{"compound": "GaEt3 adsorbed on TiN(111), with a full layer of NH in the places of the next N", "system": "coverage 1.08 per nm², intact", "method": "r2SCAN+rVV10", "remark": "an idealized termination", "minimum non-bonding separation of adsorbate Ga from surface H [Å]": 2.83}